r²SCAN gives the NbHf4C3N2(0 1 0) surface [Imm2] (film thickness 4.5 Å) a surface energy σ of 1.9 J m-2. LAK predicts that Cu7InO4 [C2/m] has a calculated largest energy gap near the Fermi level of 0.613 eV and a calculated highest occupied to lowest unoccupied eigenvalue gap of 0.613 eV. optB88-vdW gives a (10-10) slab of ruthenium metal (Ru) (film thickness 9.3 Å) a surface energy σ of 3.2 J m-2. LDA gives Rb2KF3 [C2/c] an average electron effective mass of 0.48 m0. PBEsol+D3(BJ) predicts that a neutral As vacancy (next to 4 Al) in In2Al3As5 [Cm] (30-atom cell, from the pure elements) (remark: doubtful: it includes the strain energy of another functional's geometry) has a formation energy E_f of 4.2 eV. WC gives a neutral Br-site vacancy (V(Br)) (next to 1 Li) in FeLiCs4Br8 [P4/mmm] (28-atom simulation cell) (remark: doubtful: the moment doesn't fit the electron count, so bands are partly filled on this k-mesh) a M_tot per cell of 8.124 Bohr magnetons and a maximum local spin moment of 3.511 Bohr magnetons. GGA-PBEsol gives the AlMnVB2(0 1 0) surface [Amm2] (film thickness 4.4 Å) (remark: doubtful) a work function Φ of 4.4 eV. r²SCAN+rVV10 predicts that a two-dimensional crystal of 2H-tungsten disulphide (layer number N = 1) (remark: doubtful: it includes the strain energy of another functional's geometry) has an E_f of -0.9 eV per atom. r²SCAN predicts that a neutral Ru antisite on the Ge site (Ru(Ge)) in ordered RuGe0.25Si0.75 [R3] (32-atom simulation cell) has an average outward displacement of the defect's nearest neighbors of -0.030 angstrom and a displacement d_max of the most displaced host atom of 0.238 angstrom. GGA-PBE gives the (11-20) surface of InBP2 [R3m] (3.6 Å film) (remark: doubtful: it includes the strain energy of another functional's geometry) a surface energy σ of 0.1 J m-2. GGA-PBE gives the ordered Cd0.8Hg0.2S(1 0 0) surface [I-4m2] (film thickness 4.2 Å) an ionization potential of 5.9 eV. LDA predicts that BiInPd2Au4 [P4/mmm] has a N(E) within ~0.4 eV of E_F of 0.408 states/eV per atom. PBE+D3 predicts that the CuBiSeO(1 0 0) surface [P4/nmm] (film thickness 4.0 Å) has a calculated minimum direct band gap of 0.485 eV. PBE+D3 gives CdZnSe2O6 [P21/c] (remark: doubtful: it includes the strain energy of another functional's geometry) an E_f of -1.1 eV per atom. LDA predicts that Au replacing Ir (Au(Ir)) (site 2 of 2) in Ir3V [I4/mmm] (substitution level 1/24) has a N(E) within ~0.4 eV of E_F of 0.804 states/eV per atom. r²SCAN predicts that a neutral Hf antisite on the Sb site (Hf(Sb)) in HfSrSb2Te2 [P4mm] (relative to the pure elements, supercell of 24 atoms) has a formation energy E_f of 0.0 eV.